With DFT (PBEsol), we obtain for Sc8Te3Se (Amm2) a Debye temperature derived from elastic moduli of 326.8 K. Calculations on La3Ru2Pb3 (C2/m) with DFT (PBEsol) yield a Debye temperature derived from elastic moduli of 198.1 K. Calculations on Sr3NbFe2O9 (P-3m1) with DFT (PBEsol) yield a Debye temperature derived from elastic moduli of 582.9 K. With DFT (PBEsol), we obtain for SrCaSe4 (C2/m) a Debye temperature derived from elastic moduli of 187.7 K. Calculations on Mg2HgSe2Te (Cm) with r2SCAN meta-GGA yield a Debye temperature derived from elastic moduli of 188.9 K. Calculations on KLiTlAs (R3m) with PBEsol+D3(BJ) yield a Debye temperature derived from elastic moduli of 189.0 K. Calculations on Ga2AlN2P (Imm2) with DFT (PBEsol) yield a Debye temperature derived from elastic moduli of 575.5 K. With HSE06 hybrid DFT, we obtain for NaBiTi2O6 (C2/c) a Debye temperature derived from elastic moduli of 298.7 K.